Task: estimate the PBE+U result for MnCrO4 (Cmcm).
Answer: largest site-resolved magnetic moment 4.17 μ_B, magnetisation μ$_{0M}$ 0.71 T and energy change from FM to the most stable non-FM ordering 1 meV per magnetic atom
In experiments on Mn0.5Cr0.5O2 (alloy, orthorhombically distorted rutile, CaCl2 type, Pnnm), the saturation moment per atom is 0.107 μB.

Task: estimate the r2SCAN result for Cs$_2$LiO$_4$Ru (Cmc2$_1$) (remark: the magnetic order is undecided).
Answer: largest site-resolved magnetic moment 0.44 μ_B, magnetisation μ$_{0M}$ 0.08 T and energy change from FM to the most stable non-FM ordering 0.0 meV per magnetic atom